Calculated properties

LAK on r2SCAN geometries run on low-density amorphous structure of InGaZnO₄ at 5.53 grams per cubic centimetre, In atom (neighbours O at 2.10, 2.11, 2.12, 2.14 and 2.35 Å; nearest metal Zn at 2.99 Å; 4.77 Å from the defect) at an O vacancy (charge +1; the missing O was bonded to 2 In and 1 Ga; nearest metals Ga at 1.8 Å, In at 2.4 Å, In at 3.0 Å, Zn at 3.1 Å and In at 3.4 Å) (remark: a learned potential made the glass; it may ionize in a larger cell; this form is never the stable one in HSE06) finished: s-orbital spin population in the atom's PAW sphere = 0.004 electrons, l = 1 projected spin population in the atom's PAW augmentation sphere = 0.002 electrons, nd↑ − nd↓ in the atom's PAW sphere = 0.000 electrons